Compound & System & Functional & Remark & Binding-energy shift ΔE$_{B}$ of the C 1s level from that of C bound to 2 H and one C in gaseous C$_{2}$H$_{4}$ after addition of the adsorbate-free surface's work function φ [eV] \\
\hline
bare, unpassivated (110) RuAl & C atom (bonded to 2 H and C, and to Ru of the surface) of intact adsorbed C2H4, θ = 1.00 nm⁻² & RPBE ΔSCF on r²SCAN+rVV10 geometries & not checked against measurements & -2.65 \\